Simulation summary

Crystal  Symmetry  Method  Result
Ag3BiCl7  Cm  r²SCAN+rVV10  b-axis hole effective mass 9.5 m0
AgGaCl4  I-4  r²SCAN+rVV10  valence-band hole effective mass within the ab plane 7.8 m0; m_h* along c 17 m0
NaAg2Br2Cl  Cmc21  r²SCAN+rVV10  m_h* along c 2.2 m0; b-axis hole effective mass 2.4 m0; m*_h,a 5.5 m0
BeHBr  Cmc21  r²SCAN+rVV10  b-axis hole effective mass 0.93 m0; m*_h,a 1.6 m0; m_h* along c 1.8 m0